Calculated properties

Task: estimate the r2SCAN+rVV10 result for the monoclinic double perovskite NbScSr₂O₆ (010) surface (8.5 Å thick film) (remark: doubtful: it includes the strain energy of another functional's geometry).
Answer: surface energy σ 1.53 J m⁻²

Task: estimate the HSE06 result for the PtCuSrGe₂ (100) surface (I-4m2) (10.7 Å thick film) (remark: doubtful: it includes the strain energy of another functional's geometry).
Answer: surface energy σ 0.93 J m⁻²

Task: estimate the PBEsol result for the In₄ZnCa (110) surface (Cmcm) (4.3 Å thick film).
Answer: surface energy σ 0.68 J m⁻²

Q: What does r2SCAN+rVV10 give for the Rh₆VMg₅ (010) surface (Cmmm) (19.4 Å thick film) (remark: doubtful: it includes the strain energy of another functional's geometry)?
A: The surface energy σ is 1.76 J m⁻².

Task: estimate the PBEsol result for the Cu₄Pt₅Mo (110) surface (P4/mmm) (5.8 Å thick film).
Answer: surface energy σ 2.35 J m⁻²

Q: What does SevenNet-0 (machine-learned potential) give for the hexagonal lithium iodate (10-10) surface (9.4 Å thick film)?
A: The surface energy σ is 0.36 J m⁻².

Task: estimate the SevenNet-0 (machine-learned potential) result for the NiSrSiN (100) surface (P4/nmm) (5.6 Å thick film).
Answer: surface energy σ 0.95 J m⁻²

Task: estimate the r²SCAN result for the (100) surface of Nb2MnSi2 (P4/mbm) (12.6 Å film) (remark: not the ground state).
Answer: surface energy σ 2.67 J m⁻²

Q: What does MS0 give for the AgLaO (100) surface (P4/nmm) (10.0 Å thick film) (remark: doubtful: it includes the strain energy of another functional's geometry)?
A: The surface energy σ is 0.67 J m⁻².

Task: estimate the LDA result for the InAg₄ (10-11) surface (R-3m) (7.7 Å thick film) (remark: doubtful: it includes the strain energy of another functional's geometry).
Answer: surface energy σ 0.89 J m⁻²

Q: What does r2SCAN+rVV10 give for the Sn₂CdPbTe₄ (010) surface (C2/m) (6.6 Å thick film)?
A: The surface energy σ is 0.50 J m⁻².

Q: What does r²SCAN give for the BiGdO₄ (001) surface (P2₁/c) (11.6 Å thick film)?
A: The surface energy σ is 1.18 J m⁻².

Q: What does rev-vdW-DF2 give for the Ir₆Hf₅Mg (001) surface (Immm) (19.6 Å thick film) (remark: doubtful: it includes the strain energy of another functional's geometry)?
A: The surface energy σ is 2.33 J m⁻².

Task: estimate the PBEsol result for the CoLa₃ (001) surface (Pnma) (16.2 Å thick film).
Answer: surface energy σ 1.02 J m⁻²

Task: estimate the SCAN result for the magnesium metagermanate ilmenite (10-11) surface (16.4 Å thick film) (remark: doubtful: it includes the strain energy of another functional's geometry).
Answer: surface energy σ 1.90 J m⁻²

Q: What does TM give for the strontium titanate (010) surface (P2₁/m) (5.8 Å thick film) (remark: doubtful: it includes the strain energy of another functional's geometry)?
A: The surface energy σ is 0.93 J m⁻².

Q: What does LDA give for the (010) surface of Hf2IrPd (Cmcm) (9.6 Å film) (remark: doubtful: it includes the strain energy of another functional's geometry)?
A: The surface energy σ is 2.12 J m⁻².

Q: What does PET-MAD-S 1.6 (machine-learned potential) give for the BeCN₂ (100) surface (I-4m2) (5.9 Å thick film)?
A: The surface energy σ is 0.39 J m⁻².

Q: What does PET-OMat-S (machine-learned potential) give for the Bi₂AsS₂ (010) surface (C2/m) (6.1 Å thick film)?
A: The surface energy σ is 0.49 J m⁻².

Task: estimate the r2SCAN+SOC result for the La₂Mg (110) surface (P4/mmm) (5.3 Å thick film) (remark: doubtful: it includes the strain energy of another functional's geometry).
Answer: surface energy σ 0.76 J m⁻²

Q: What does PBEsol give for the ZrScN₂ (110) surface (P4/mmm) (11.3 Å thick film)?
A: The surface energy σ is 1.59 J m⁻².

Q: What does r²SCAN give for the Ni₂PdCo₃ (11-20) surface (P-6m2) (7.6 Å thick film)?
A: The surface energy σ is 2.10 J m⁻².

Task: estimate the LDA result for the Ga₂Ni₂LaMg (11-20) surface (P-3m1) (8.4 Å thick film) (remark: doubtful: it includes the strain energy of another functional's geometry).
Answer: surface energy σ 1.44 J m⁻²

Q: What does HSE06 give for the AuNbSe₂ (11-20) surface (P6₃/mmc) (8.5 Å thick film) (remark: doubtful: it includes the strain energy of another functional's geometry)?
A: The surface energy σ is 0.98 J m⁻².

Task: estimate the PBEsol result for the Zn₂Mg₂BaGe₂ (11-20) surface (R-3m) (11.2 Å thick film).
Answer: surface energy σ 0.61 J m⁻²

Q: What does r2SCAN+rVV10 give for the Ni₄Co₄Fe (001) surface (I4/mmm) (6.9 Å thick film) (remark: doubtful: it includes the strain energy of another functional's geometry)?
A: The surface energy σ is 2.87 J m⁻².

Task: estimate the HISS result for the Mo₆V (0001) surface (R-3m) (18.8 Å thick film) (remark: doubtful: it includes the strain energy of another functional's geometry).
Answer: surface energy σ 3.54 J m⁻²

Task: estimate the r2SCAN+SOC result for the (10-10) surface of Y6GaAs2 (P-62m) (20.3 Å film) (remark: doubtful: it includes the strain energy of another functional's geometry).
Answer: surface energy σ 0.69 J m⁻²

Q: What does HSE12 give for the (11-20) surface of Be6NiZn (R-3m) (9.2 Å film) (remark: doubtful: it includes the strain energy of another functional's geometry)?
A: The surface energy σ is 1.86 J m⁻².

Q: What does PBEsol give for the (100) surface of La2Cu2O5 (Pbam) (10.8 Å film)?
A: The surface energy σ is 1.55 J m⁻².

Q: What does r²SCAN give for the (11-20) surface of Pb4CdSTe4 (R-3m) (4.4 Å film)?
A: The surface energy σ is 0.17 J m⁻².

Q: What does LDA give for the Ni₂CoVSi₅ (100) surface (Imm2) (5.7 Å thick film) (remark: doubtful: it includes the strain energy of another functional's geometry)?
A: The surface energy σ is 2.10 J m⁻².